Calculated properties

With r2SCAN+rVV10, we obtain for interfacial Co in the Rh(111)/two-layer graphene coincidence supercell (1 solute per 0.81 nm², 13:16 surface-cell coincidence, twist 13.9°, graphene strain -1.6% and -1.6%) (remark: not checked against measurements; an idealized interface, with no sites tried inside the graphene; the host has moments that may be an artifact) a free-surface segregation energy from a substitutional site in bulk Rh (negative if bound) (solute on the Rh fracture surface) of -0.27 eV.
Calculations on Mo at the coincidence interface of Rh(111) with N-terminated TiN(111) (one solute atom per 1.00 nm², matched at 16:13 surface cells, rotated by 13.9°, TiN strained by -0.4% and -0.4%) with r²SCAN (remark: not checked against measurements; an idealized interface, with no sites tried inside the TiN; the host has moments that may be an artifact) yield a free-surface segregation energy from a substitutional site in bulk Rh (negative if bound) (solute on the Rh fracture surface) of -0.30 eV.